{"compound": "AlGa₂P₂As", "space_group": "P1, No. 1", "method": "r²SCAN", "computed largest energy gap near the Fermi level [eV]": 1.702, "computed electronic gap between occupied and empty levels [eV]": 1.702}
{"compound": "HfSc₂Ca₃As₆", "space_group": "C2/m, No. 12", "system": "neutral hafnium on the arsenic site (site 2 of 2), vs. pure elements, 36 atoms/cell", "method": "r2SCAN+rVV10", "remark": "doubtful: it includes the strain energy of another functional's geometry", "E_f [eV]": 2.55}
{"compound": "trirutile WCr₂O₆(100)", "system": "slab thickness = 4.6 Å", "method": "HSE06", "remark": "not the ground state", "surface energy [J/m^2]": 1.30}
{"compound": "AlGa₅P₂As₄", "space_group": "Pmm2, No. 25", "system": "germanium replacing gallium (site 4 of 5), substituted fraction x = 1/10", "method": "r²SCAN", "a [Å]": 3.988, "lattice constant b [Å]": 3.964, "cell parameter along the c axis [Å]": 16.75, "average distance from the dopant site to its 4 nearest neighbors [Å]": 2.457, "per-atom volume change ΔV/V_0 [%]": 0.652}